DFT results

r2SCAN+rVV10 predicts that CF₄ over fluorinated m-HfO₂(001) (7.6 F_br per nm²) (coverage 0.95 per nm², intact) (remark: one of several forms of this termination; the surface is metastable, as it has a lower form) has a shortest F(adsorbate)-Hf(surface) bond length of 2.55 angstrom and a largest Δr(C–F) upon adsorption of 0.035 angstrom.